Computed values

rev-vdW-DF2//r2SCAN+rVV10 gives the reaction Si-H* + GaEt3 → Si-GaEt2* + C2H6 (ligand exchange on a hydrogen-ended surface) on H:Si(100)-2×1 with both atoms of every dimer singly terminated (1.18 nm² supercell) (remark: not checked against measurements) an adsorption energy prior to reaction (negative values indicate binding) of -0.65 eV, a final-state energy with the by-product desorbed, referenced to the isolated reactants of -1.09 eV, a pre-desorption reaction energy E_rxn (vs. separated reactants) of -1.30 eV and an energy required to desorb the gaseous product of 0.21 eV.

r2SCAN ΔSCF gives an O atom (neighbours Ga at 1.91 Å (which has 5 O), In at 2.09 Å (5 O), In at 2.35 Å (6 O), In at 2.40 Å (6 O); 2.88 Å from the defect) at an O vacancy (charge +2; the missing O was bonded to 2 In and 1 Ga; nearest metals In at 2.1 Å, Ga at 2.4 Å, In at 2.8 Å, In at 3.1 Å and In at 3.5 Å) in amorphous InGaO_x (In/Ga = 3/1) (remark: not checked against measurements; a learned potential made the glass; includes a lasting rearrangement of the glass; without the cell's charged background, about 0.2 eV higher per unit of positive charge) an O 1s BE shift vs. mean O BE of the defect-free film of 0.11 eV.